crystal; space group; case; functional; remark; result
reaction Co(CH2CHCH2)(CO)3(g) + 1/2 CH3OH(g) → Co(s) + 3/2 CH2CCH2(g) + 3/2 CO2(g) + 1/2 HCHO(g); -; -; optB88-vdW//rev-vdW-DF2; this method missed its lab check, putting depositions too far uphill; "ZPE-uncorrected reaction energy (electronic energies only) 1.60 eV; Gibbs free energy of reaction at 200 °C and 1 bar partial pressure of each gas 0.17 eV; Gibbs free energy of reaction at 300 °C and 1 bar partial pressure of each gas -0.09 eV; Gibbs free energy of reaction at 400 °C and 1 bar partial pressure of each gas -0.34 eV"
defect complex of an oxygen vacancy and an added selenium atom near the a-Al2O3/a-InGaZnO4 heterointerface; -; 0.2 Å into the a-InGaZnO4 from interface 1; r2SCAN; "one site in one model; shallow levels aren't counted; the passivant doesn't stay bonded at the defect; includes a wider rearrangement of the stack; a more oxidized form may be more stable; its depth differs with its charge"; "stable charge state at the VBM of amorphous InGaZnO4 6 e; defect charge state with the Fermi level at the conduction band edge of amorphous InGaZnO4 0.00 e"
La on Ti's site in amorphous Ti35Al15N50; -; mean over sites; r2SCAN; a learned potential made the glass; "QB(La) 1.67 e; QTAIM atomic volume of La 18.5 Å^3; atomic magnetic moment of La 0 μ_B; nearest-neighbor distance of La 2.31 angstrom"
(111)-oriented TiN with one NH on every N site of the next growth layer; -; "C atom (in C6H18N3Zr; bonded to 3 H and N; one of 6 alike) of the adsorbed product of the step N-H* + Zr(NMe2)4 → N-Zr(NMe2)3* + HNMe2, adsorbed at a surface density of 1.08 × 10¹⁴ per cm²"; r2SCAN on r2SCAN+rVV10 geometries; "an idealized termination; the product may have lower forms; the hole is probably overscreened in this small cell"; "net Bader charge of the core-ionized carbon atom, core-hole charge included -0.77 e; Bader electrons gained by the adsorbate upon core-hole creation (overestimates the charge transfer) 0.46"
cyclo[CH2CH2CH2CH2CH2CH2CHCH](ads) on Ir(100); -; -; RPBE//rev-vdW-DF2; the same calculation in rev-vdW-DF2 missed its lab check on binding energies; "ΔG_ads (harmonic approximation, 200 °C, 10 Pa) 0.76 eV; ΔG_ads (harmonic approximation, 300 °C, 10 Pa) 1.04 eV; ΔG_ads (harmonic approximation, 400 °C, 10 Pa) 1.33 eV"
interstitial O near the interface of amorphous Al2O3 on amorphous InGa3Zn2O8; -; 2.2 Å into the amorphous InGa3Zn2O8 from interface 1, bonded to 1 Al + 1 In + 1 Zn at charge +2, bonded to 2 Al + 1 Ga + 1 Zn at charge -2, Fermi level at the VBM of amorphous InGa3Zn2O8, against O2 molecules; HSE06; "one site in one model; includes a wider rearrangement of the stack; not converged with the cell's size; not checked against measurements"; E_f (q = 0) 0.66 eV
an extra Ir atom in amorphous SiOₓ with x = 1.5; -; charge -1, Fermi level at mid-gap, mean over cells' lowest sites; PBEsol on r2SCAN geometries; "not checked against measurements; the glass is a bond-switching model"; "dissolution energy relative to bulk Ir 1.08 eV; E_sol vs. isolated Ir atom -7.30 eV"
TiAlN2; I41/amd; vacancy-assisted iridium migration, atomically ordered alloy, impurity substituting for nitrogen and paired with a vacant nitrogen site; RPBE on r2SCAN geometries; the same calculation in r2SCAN missed its lab check; extrinsic diffusion activation energy (fixed vacancy concentration) 2.14 eV
hafnium(IV) oxide; Pca21; oxygen–oxygen complex (O_i–O_i), charge -1, spin 1/2, about C1 symmetry, nucleus: Hf with 8 O at 2.03 to 2.29 Å, 4.29 Å from the atom with the most spin; PBEsol on HSE06 geometries; "this charge is never the stable one; the electron may be partly the host's own"; N↑ − N↓ in the atom's Voronoi cell 0.019 electrons
gaseous Zr(OiPr)4; -; name: tetraisopropoxozirconium; binary-encounter-Bethe (BEB) theory on G0W0 levels//ωB97X-D3(BJ); not checked against measurements; "electron-impact ionisation rate coefficient for Maxwellian electrons at kT = 2 eV 9.4e-16 m³/s; electron-impact ionisation rate coefficient for Maxwellian electrons at kT = 3 eV 8.3e-15 m³/s; electron-impact ionisation rate coefficient for Maxwellian electrons at kT = 5 eV 5.8e-14 m³/s; electron-impact ionisation rate coefficient for Maxwellian electrons at kT = 10 eV 3.1e-13 m³/s"
O vacancy with added Cl near the interface of monoclinic HfO2(001) on amorphous SiO2; -; distance to interface 1 = 0.7 Å, in m-HfO2; TASK; "one site in one model; the defect moves or rebonds away from this site; the same calculation in HSE06 missed its lab check"; ε(+1/0) − E_VBM (monoclinic HfO2) 4.40 eV
isolated Al adatom on the bare RuO2(110) surface; -; -; transition-state theory on r2SCAN+rVV10 with rev-vdW-DF2's prefactor; "this method missed its lab check on barriers; the slab's magnetism may be an artefact"; "hopping rate per path in the easiest direction at 25 °C 0.088 s⁻¹; hopping rate per path in the easiest direction at 100 °C 88 s⁻¹; hopping rate per path in the easiest direction at 250 °C 240000 s⁻¹; hopping rate per path in the easiest direction at 400 °C 1.9e+07 s⁻¹"
α-aluminum(III) oxide; R-3c; nitrogen–zirconium complex (N_O–Zr_Al), -1 charge state, S = 1/2, symmetry close to C1; HSE06; -; "net spin magnetization summed over all Al sites 0.04 electrons; net spin magnetization summed over all N sites 0.00 electrons; net spin magnetization summed over all O sites 0.27 electrons; net spin magnetization summed over all Zr sites 0.69 electrons"
bare Ag(111); -; ordered monolayer of the carboxylic acid C8H8O2 (R-COOH → RCOO* + ½ H2, R = benzyl); BEEF-vdW on rev-vdW-DF2 geometries; this kind of calculation missed its lab check; energetically most favorable coverage on a per-molecule basis (out of 3.47, 3.97 and 4.63) 3.47 molecules/nm²
LaCl3(10-10); -; reaction La* + 3 Cl* + 2 H2O(g) → La vacancy + LaCl(OH)2(g) + 2 HCl(g) at a top La atom (originally bonded to 8 Cl), 1.96 nm² cell; r2SCAN+rVV10; this method missed its lab check on which materials etch; ΔE_overall per atom removed 6.15 eV
monoclinic ZrO2; P21/c; Mg on Zr's site next to a vacancy of O, charge -1, spin 1/2, on the O site with 3 Zr at a mean 2.09 Å, about C1 symmetry, nucleus: Zr with 7 O at 2.06 to 2.27 Å, 3.4 Å from the atom with the most spin; DD-PBE0 on HSE06 geometries; "hardly checked against measurements for such a metal; much of the isotropic part may be the PAW potential's error; the isotropic part is numerically unsure by about 3 MHz; the orbital term is left out, and may be large; the isotropic part lacks core polarization"; isotropic component of the ⁹¹Zr hyperfine tensor -10.0 MHz
Ir(Me-amd)(CO)·H2O reactant complex preceding gas-phase oxidative addition to give IrH(Me-amd)(OH)(CO); -; "singlet; Me-amd: N,N'-dimethylacetamidinate"; ωB97X-D3(BJ); -; "entropy difference ΔS vs. free reactants (298 K, 1 bar) -150.9 J/(mol K); Hirshfeld fragment charge (first reactant) -0.24 e"
substitutional Al on an Zr site near the amorphous ZrO2/amorphous Al2O3 interface; -; site in the amorphous ZrO2 film, 4.7 Å off interface 1, CN = 6 (O); TASK; "one site in one model; the glass itself may hold the carrier; involves a charge at which the stack's own anions bond to each other; not converged with the cell's size; the same calculation in HSE06 missed its lab check"; Et − Ev (+1/-1), a-ZrO2 0.26 eV
(101) surface of α-cristobalite SiO2 with a single-silanol density of 4.9 nm⁻²; -; "O atom (in C4H13N2O3Si; bonded to O and Si) of the adsorbed product of the step O-SiH(NMe2)2* + O3 → O-Si(NMe2)2(OOOH)* (earlier: SiH(NMe2)3 binds at O-H and loses NMe2 as HNMe2), adsorbed at a surface density of 0.61 × 10¹⁴ per cm²"; HSE06 ΔSCF on r2SCAN+rVV10 geometries; "not checked against measurements; the product may have lower forms; less sure, as electrons probably drifted into a level that the hole pulls down"; O 1s binding energy shift relative to O bonded to O in gas-phase O3 -3.01 eV
interstitial H in amorphous In-Sn oxide (In:Sn = 5:1); -; charge +1, as a hydroxyl whose O is bonded to Sn at 2.14 Å, In at 2.23 Å, In at 2.59 Å, with the next O 1.64 Å from H; r2SCAN; "a learned potential made the glass; this method's wavenumbers just missed their lab check"; "ν_O-H (harmonic) 3175 1/cm; O–H bond distance 0.989 angstrom; Bader charge of the hydrogen atom 0.59 e"
amorphous In-Ga-Zn-O (In:Ga:Zn = 2:1:2); -; "Ga atom (bonded to 4 O; 3.86 Å from the defect) at interstitial H (charge -1; as a hydroxyl; nearest metals Ga at 2.3 Å, Zn at 2.4 Å, In at 2.9 Å, Zn at 3.1 Å and In at 3.3 Å)"; HSE06 on r2SCAN geometries; "such values missed their lab check; a learned potential made the glass; the structure isn't a minimum in HSE06; metals trap two of the electrons, and in HSE06 such forms are almost never as stable as charge +1; includes a lasting rearrangement of the glass"; ⁷¹Ga quadrupole coupling constant (C_Q) -22.1 MHz
amorphous Ga-Zn oxide (Ga:Zn = 1:1); -; O atom (bonded to 1 Ga and 2 Zn at 1.83 to 1.98 Å), defect-free, quenched sample 3; HSE06 on r2SCAN geometries; "such values missed their lab check; a learned potential made the glass"; nuclear quadrupole coupling constant C_Q of ¹⁷O 3.28 MHz
metathesis reaction MoO2Br2 + Ga(CH3)3 → MoO2(CH3)Br + Ga(CH3)2Br in the gas phase; -; -; ωB97X-D3(BJ); -; "distance between the newly bonded Mo and C atoms in the first product 2.09 angstrom; Mayer bond order (MBO) of the newly formed Mo–C bond in the first product 1.07; q_Hirshfeld(Mo) in product 1 0.86 e; r_Ga–Br (new bond in product 2) 2.31 angstrom; MBO(Ga–Br) for the new bond in the second product 1.02; Hirshfeld charge on Ga in the second product 0.50 e"
decomposition of WOCl4* to WCl4* + O* over silicon-terminated tetragonal WSi2(112) with preadsorbed chlorine (6.4 atoms/nm²); -; surface cell area 1.24 nm²; rev-vdW-DF2; "this method missed its lab check on clean surfaces' barriers; the layer has a lower arrangement that the search missed; the saddle has no imaginary mode on a rigid slab; the surface itself rearranges; the layer rearranges into a higher form than its reference, and a lower one may exist; may include a further rebuilding of the surface; the clean surface was searched harder than the layer; DFT didn't follow the whole path; the saddle is mainly another motion than the bond's breaking; it binds differently on the clean surface"; transition-state energy relative to that on the clean surface, both referenced to the gas phase 2.22 eV